DFT results

cubic double perovskite AlNbO6Sr2; MS2; calculated smallest direct gap: 3.088 eV